AlHCl2(a) → AlCl2(a) + H(a) on the Al-terminated (100) face of RuAl
functional: r²SCAN+rVV10//rev-vdW-DF2
remark: this method puts whole depositions too far uphill
ΔE_rxn (species adsorbed separately): 1.12 eV

am-Ga2O3, O atom (bonded to 3 Ga; 3.01 Å from the defect) at interstitial H (charge +1; as a hydroxyl; nearest metals Ga at 2.3 Å, Ga at 2.6 Å, Ga at 2.7 Å, Ga at 2.8 Å and Ga at 2.9 Å)
functional: LAK on r²SCAN geometries
remark: such values missed their lab check; a learned potential made the glass; includes a lasting rearrangement of the glass
C_Q (e²qQ/h) of ¹⁷O: 5.76 MHz

CH2C(C)CC(CH)CH* dissociation into CH2C(C)CCCH* and CH* on Ru(10-15)
functional: RPBE//rev-vdW-DF2
activation energy (E_a) relative to the adsorbed reactant state: 0.61 eV

NH2/H-terminated Si(100)-(2×1) (one of each per dimer, all NH2 on the same side of the dimer row), band of the Si-N stretch of NH2 bonded to Hf and Si (one mode per cell) at the reacting site after the step N-H* + HfCl4 → N-HfCl3* + HCl, 1.2 nm² cell
functional: PBEsol
remark: the product may have lower forms
d_avg of the bonds involved in the stretching mode: 1.837 angstrom